Simulation summary

Within HSE06 on r2SCAN+rVV10 geometries, monoclinic (P21/c) HfO2 with La on 6.25% of the cation sites and Nb on 6.25% of the cation sites (clamped to the polar phase's (001) plane at +2% biaxial strain, in its own lowest orientation, one quasi-random Hf28La2Nb2O64 cell) (remark: not checked against measurements) is found to have a calculated band gap (counting any defect levels) of 4.50 eV.

Within r2SCAN+rVV10, HfO$_{2}$, polar orthorhombic Pca21 structure, O sublattice 3.12% vacant with no charge compensation ((111) film under +2% biaxial epitaxial strain, Hf$_{32}$O$_{62}$ cell) (remark: not checked against measurements) is found to have a calculated band gap (counting any defect levels) of 1.50 eV.